Within r²SCAN+rVV10, B2NP (P-6m2) is found to have a formation energy of 0.11 eV/atom.